* gas-phase reaction GaMe3 + H2S → GaMe2(SH) + CH4: PBE0-D3(BJ) absolute wavenumber of the transition state's imaginary normal mode 1074 cm-1, internuclear distance of the partially broken S-H bond in the activated complex 1.599 Å, internuclear distance of the partially broken Ga-C bond in the activated complex 2.150 Å, C-H distance of the forming bond at the TS 1.529 Å, Ga-S distance of the forming bond at the TS 2.510 Å
* gas-phase reaction SbH2Cl → SbH + HCl: ωB97M-V (remark: the program warned about an electronic state) absolute wavenumber of the transition state's imaginary normal mode 330 cm-1, internuclear distance of the partially broken Sb-H bond in the activated complex 2.109 Å, internuclear distance of the partially broken Sb-Cl bond in the activated complex 2.709 Å, Cl-H distance of the forming bond at the TS 1.392 Å
* gas-phase reaction TiCp2Me2 + H2O → TiCpMe2(OH) + CpH: PBE0-D3(BJ) absolute wavenumber of the transition state's imaginary normal mode 1090 cm-1, internuclear distance of the partially broken O-H bond in the activated complex 1.290 Å, internuclear distance of the partially broken Ti-C bond in the activated complex 3.723 Å, C-H distance of the forming bond at the TS 1.344 Å, Ti-O distance of the forming bond at the TS 1.959 Å
* gas-phase reaction Ir(iPr-amd)(cod) + NH3 → Ir(NH2)(cod) + HiPr-amd, cod: 1,5-cyclooctadiene, iPr-amd: N,N'-diisopropylacetamidinato: PBE0-D3(BJ) absolute wavenumber of the transition state's imaginary normal mode 1117 cm-1, internuclear distance of the partially broken N-H bond in the activated complex 1.267 Å, internuclear distance of the partially broken Ir-N bond in the activated complex 3.099 Å, N-H distance of the forming bond at the TS 1.295 Å, Ir-N distance of the forming bond at the TS 2.067 Å
* gas-phase reaction ZnMe(nPr) → ZnHMe + propene: PBE0-D3(BJ) absolute wavenumber of the transition state's imaginary normal mode 750 cm-1, internuclear distance of the partially broken C-H bond in the activated complex 1.672 Å, internuclear distance of the partially broken Zn-C bond in the activated complex 2.093 Å, Zn-H distance of the forming bond at the TS 1.664 Å
* the gas-phase reaction VCl4 + H2O → VCl3(OH) + HCl: PBE0-D3(BJ) absolute wavenumber of the transition state's imaginary normal mode 857 cm-1, internuclear distance of the partially broken O-H bond in the activated complex 1.259 Å, internuclear distance of the partially broken V-Cl bond in the activated complex 2.629 Å, Cl-H distance of the forming bond at the TS 1.489 Å, V-O distance of the forming bond at the TS 1.854 Å
* gas-phase reaction GaH2(NHtBu) → GaH + tBuNH2: PBE0-D3(BJ) absolute wavenumber of the transition state's imaginary normal mode 1407 cm-1, internuclear distance of the partially broken Ga-H bond in the activated complex 1.653 Å, internuclear distance of the partially broken Ga-N bond in the activated complex 1.993 Å, N-H distance of the forming bond at the TS 1.518 Å
* gas-phase reaction Si(OtBu)4 + H2O → Si(OH)(OtBu)3 + tBuOH: PBE0-D3(BJ) absolute wavenumber of the transition state's imaginary normal mode 642 cm-1, internuclear distance of the partially broken O-H bond in the activated complex 1.313 Å, internuclear distance of the partially broken Si-O bond in the activated complex 1.829 Å, O-H distance of the forming bond at the TS 1.097 Å, Si-O distance of the forming bond at the TS 1.921 Å
* gas-phase reaction Hf(MeCp)2Me(OMe) + HF → Hf(MeCp)2F(OMe) + CH4: PBE0-D3(BJ) absolute wavenumber of the transition state's imaginary normal mode 363 cm-1, internuclear distance of the partially broken F-H bond in the activated complex 1.078 Å, internuclear distance of the partially broken Hf-C bond in the activated complex 2.418 Å, C-H distance of the forming bond at the TS 1.470 Å, Hf-F distance of the forming bond at the TS 2.559 Å
* the gas-phase reaction SnCl3(NiPr2) → SnCl3(NHiPr) + propene: PBE0-D3(BJ) absolute wavenumber of the transition state's imaginary normal mode 1305 cm-1, internuclear distance of the partially broken C-H bond in the activated complex 1.638 Å, internuclear distance of the partially broken N-C bond in the activated complex 1.575 Å, N-H distance of the forming bond at the TS 1.161 Å
* gas-phase reaction BMe3 + NH3 → BMe2(NH2) + CH4: PBE0-D3(BJ) absolute wavenumber of the transition state's imaginary normal mode 1403 cm-1, internuclear distance of the partially broken N-H bond in the activated complex 1.322 Å, internuclear distance of the partially broken B-C bond in the activated complex 1.868 Å, C-H distance of the forming bond at the TS 1.368 Å, B-N distance of the forming bond at the TS 1.589 Å
* gas-phase reaction Ta(NEt)(OtBu)3 → Ta(NEt)(OH)(OtBu)2 + Me2C=CH2: PBE0-D3(BJ) absolute wavenumber of the transition state's imaginary normal mode 1365 cm-1, internuclear distance of the partially broken C-H bond in the activated complex 1.237 Å, internuclear distance of the partially broken O-C bond in the activated complex 2.263 Å, O-H distance of the forming bond at the TS 1.463 Å